In4S2Se3Te, neutral Te-on-S antisite defect (site 1 of 2) in a sheet, 20-atom cell, chemical potentials of the pure elements
functional: r²SCAN
ΔEf: 0.81 eV

monoclinic ZrMo2Se4Te2 (Cm), free-standing 2D crystal, 2 monolayers
functional: LDA
remark: doubtful
WF: 5.21 eV

CdZn3Se2Te2 (Cm), (010) surface, 10.5 Å film
functional: HSE
calculated min. direct gap: 2.407 eV

tetragonal Li2InGaS4 (I-4)
functional: GGA-PBEsol
calculated largest energy gap near the Fermi level: 2.529 eV
calculated electronic gap between occupied and empty levels: 2.529 eV